Computed values

Crystal  Theory  Result
Σ13(510) boundary of Cu with the compact lattice site vacant and C segregated to both interstitial position 1 and the spacious substitutional site  PET-MAD (a learned potential)  per-defect segregation energy -0.869 eV; GB excess volume 0.791 Å
Σ = 5 (310) boundary in copper containing sulfur in interstitial void 2  LDA (CP2K, on a learned potential's structure)  specific GB resistivity γ 0.8471 fΩ m²
a Σ13(320) grain boundary in Mo, second form, with S for its roomy atom and S for its tight atom  LDA (SIESTA, on a learned potential's structure, single-ζ)  specific GB resistivity γ 1.183 fΩ m²
Ge migration along O-Si⁴⁺-O at the Si(111)/SiO$_2$ interface under -1.0% strain (model A, around site 4, Si-O-Si angles 124° and 127°)  PET-MAD (a learned potential)  defect formation energy relative to the atom in c-Si 5.26 eV; hop reaction energy (E$_{FS}$ − E$_{IS}$) -0.313 eV
Σ13(134) grain boundary in rhodium with fluorine segregated to interstitial site 2  r²SCAN  per-defect segregation energy -2.46 eV; grain boundary energy per unit area 0.543 J/m2; GB excess volume 0.555 Å; specific GB resistivity γ 0.4365 fΩ m²
substitutional S on Si site 7 (4 Ti and 3 Si neighbours) in plane 1 of the a-Ti$_{0.50}$Si$_{0.50}$/Si contact (wide sample 2)  a tunnelling model on r²SCAN (VASP, unrelaxed)  common logarithm of the specific contact resistance ρ$_c$ in Ω·cm² -9.35
B migration along the Si⁰-Si³⁺-O path at a rough Si(001)/SiO$_2$ interface (entry 61, Si-Si bond length 2.32 Å, Si-O-Si angle 171°)  HSE06 (VASP, on relaxed structures, arrangements: 3, test path: True)  hop reaction energy (E$_{FS}$ − E$_{IS}$) -0.144 eV; activation barrier E$_a$ for the diffusion jump 0.939 eV
AlF insertion into H$_3$Ge-NHSiH$_3$  CCSD(T) (PySCF, jul-cc-pV(D+d)Z)  binding energy E$_b$ of the complex 26.54 kJ mol⁻¹; ΔE‡ for insertion 55.54 kJ mol⁻¹; reaction energy E$_{rxn}$ -152.94 kJ mol⁻¹
oxygen adsorbed on Sc(0001) strained by +0.8%  PET-MAD (a learned potential)  E$_{ads}$(O) at 1/4 ML -7.58 eV; O adsorption energy (θ = 1/4 → 1/2 ML) -7.22 eV; energy of adsorption of additional oxygen from 1/2 up to 1 monolayer coverage -7.21 eV; perpendicular stretch frequency ν$_⊥$ of O adatoms at 1/4 ML 395 cm^-1
a (11-23) grain boundary in Ru, second form, with S in hole 2  LDA (SIESTA, on a learned potential's structure, single-ζ)  specific GB resistivity γ 0.8462 fΩ m²
(10$\bar{1}$2) grain boundary in Ru with a vacancy at the tight site in a 3-fold supercell  LDA (VASP, on a learned potential's structure)  per-defect segregation energy -1.44 eV; grain boundary energy per unit area 1.62 J/m2
Se substituting for Si in atomic layer 2 of the interface between amorphous Co$_{0.50}$Si$_{0.50}$ and Si (site 1, coordinated by 1 Co and 4 Si, sample 1)  a tunnelling model on r²SCAN (VASP, relaxed)  common logarithm of the specific contact resistance ρ$_c$ in Ω·cm² -9.04
tin dopant replacing silicon at site 1 of plane 1, next to 3 Ti, 2 Ge and 1 Si atoms, at the interface between Si$_{0.5}$Ge$_{0.5}$ and amorphous Ti$_{0.62}$(Si,Ge)0.38 (sample 3)  r²SCAN (VASP, relaxed)  impurity segregation energy from the bulk -0.376 eV; ΔSBH for electrons -0.0632 eV; added volume ΔV from the dopant 8.09 Å3
H hopping along O-Si⁴⁺-O at a thick rough Si(001)/SiO2 interface, model A (around 1: Si-O-Si 118° and 170°) at -1.5% strain  PET-MAD (a learned potential)  defect formation energy relative to the atom in c-Si -0.202 eV; activation barrier E$_a$ for the diffusion jump 1.11 eV
Σ11(332) Ir grain boundary with Si segregated to interstitial site 1  PET-MAD (a learned potential)  per-defect segregation energy -0.929 eV; GB excess volume 0.497 Å
oxygen on Ni(111) at +4% strain  the mean of r²SCAN and BEEF-vdW  E$_{ads}$(O) at 1/4 ML -2.55 eV; O adsorption energy (θ = 1/4 → 1/2 ML) -1.76 eV; swap energy of the two topmost layers of the oxygen-covered surface 0.00 eV/atom
C for Si in plane 1 (site 3, with 3 Ti and 3 Si as neighbours) at a contact of amorphous Ti0.50Si0.50 on Si, sample 1  PET-MAD (a learned potential, unrelaxed)  impurity segregation energy from the bulk 0.198 eV
+3%-strained Zn(1 ML)/Re(0001) surface with adsorbed oxygen  PET-MAD (a learned potential)  E$_{ads}$(O) at 1/4 ML -3.35 eV; O adsorption energy (θ = 1/4 → 1/2 ML) -3.34 eV; energy of adsorption of additional oxygen from 1/2 up to 1 monolayer coverage -1.46 eV; perpendicular stretch frequency ν$_⊥$ of O adatoms at 1/4 ML 355 cm^-1
single P hop via Si⁰-Si²⁺-O (Si(111)/SiO$_2$ interface, model A, entry no. 20, r(Si-Si) = 2.39 Å, θ(Si-O-Si) = 135°, strain ε = -7.0%)  PET-MAD (a learned potential)  defect formation energy relative to the atom in c-Si 2.18 eV; hop reaction energy (E$_{FS}$ − E$_{IS}$) 1.44 eV
P dopant in a void of the amorphous Ti$_{0.50}$(Si,Ge)0.50 contact layer on Si$_{0.5}$Ge$_{0.5}$ (sample 17, site 1, no neighboring atoms)  PET-MAD (a learned potential, unrelaxed)  impurity segregation energy from the bulk 1.72 eV
(10$\bar{1}$3) ruthenium grain boundary doped with C interstitially in void 1 and substitutionally on the tightly packed Ru site  PET-MAD (a learned potential)  per-defect segregation energy 0.0544 eV; grain boundary energy per unit area 0.701 J/m2; GB excess volume 0.811 Å
Sn for Si in plane 1 (site 3, with 2 Ti and 3 Si as neighbours) at a contact of amorphous Ti0.50Si0.50 on Si, sample 10  PET-MAD (a learned potential, unrelaxed)  impurity segregation energy from the bulk -0.267 eV
As_Ge at the a-Ti$_{0.50}$Ge$_{0.50}$/Ge contact (plane 3, site 1, 4 Ge neighbours, sample 2)  r²SCAN  added volume ΔV from the dopant 5.12 Å3; remaining energy difference once the dopant is removed 0.00074 eV; residual volume change after dopant removal (absolute value) 0.13 Å3
oxygen on a monolayer of Re on Os(0001) at +2% strain  r²SCAN (VASP, four layers)  E$_{ads}$(O) at 1/4 ML -3.78 eV; O adsorption energy (θ = 1/4 → 1/2 ML) -3.60 eV; work-function change Δφ at 1/4 monolayer -0.092 eV; perpendicular stretch frequency ν$_⊥$ of O adatoms at 1/4 ML 546 cm^-1
In substituting for Si in atomic layer 2 of the interface between amorphous Hf$_{0.50}$Si$_{0.50}$ and Si (site 4, coordinated by 1 Hf and 4 Si, sample 4)  r²SCAN  added volume ΔV from the dopant 8.30 Å3; remaining energy difference once the dopant is removed 0.0014 eV; residual volume change after dopant removal (absolute value) 0.092 Å3
O$_2$ on the (111) face of iridium with 3/8 of a monolayer of O adatoms at sites neighboring the pair  BEEF-vdW (Quantum ESPRESSO)  activation energy for O$_2$ dissociation 0.13 eV; energy of dissociative adsorption of O$_2$ -1.68 eV; work function of the surface before the arrival of O$_2$ 6.31 eV
Rb migration along O-Si⁴⁺-O at the Si(111)/SiO$_2$ interface under -2.4% strain (model A, around site 1, Si-O-Si angles 117° and 117°)  PET-MAD (a learned potential)  defect formation energy relative to the atom in c-Si -8.15 eV; hop reaction energy (E$_{FS}$ − E$_{IS}$) 5.21 eV
sulfur impurity replacing germanium at site 10, surrounded by 6 Ti and 1 Ge, inside the amorphous Ti$_{0.50}$(Si,Ge)0.50 film contacting Si$_{0.5}$Ge$_{0.5}$ (wide sample 3)  r²SCAN (VASP, relaxed)  impurity segregation energy from the bulk -3.51 eV; ΔSBH for electrons 0.0351 eV; added volume ΔV from the dopant -3.23 Å3
Sb_Si at the a-Ti$_{0.50}$Si$_{0.50}$/Si contact (plane 3, site 1, 4 Si neighbours, sample 7)  HSE06 + SOC  impurity segregation energy from the bulk -0.00058 eV; ΔSBH for electrons -0.465 eV
a (10-15) grain boundary in Ru with O in hole 3 and C for its roomy atom and S for its tight atom  PET-MAD (a learned potential)  per-defect segregation energy -0.807 eV; grain boundary energy per unit area 0.506 J/m2; GB excess volume 0.954 Å
H hopping along O-Al(for Si⁴⁺)-O in amorphous SiO2, model C (around 12: Si-O-Si 113° and 131°)  PET-MAD (a learned potential)  hop reaction energy (E$_{FS}$ − E$_{IS}$) 0.780 eV; activation barrier E$_a$ for the diffusion jump 1.63 eV
oxygen adsorbed on Cu(111) strained by +5.58%  the mean of r²SCAN and BEEF-vdW  E$_{ads}$(O) at 1/4 ML -1.81 eV; O adsorption energy (θ = 1/4 → 1/2 ML) -0.704 eV; energy of adsorption of additional oxygen from 1/2 up to 1 monolayer coverage 0.705 eV; work-function change Δφ at 1/4 monolayer 1 eV; swap energy of the two topmost layers of the oxygen-covered surface 0.00 eV/atom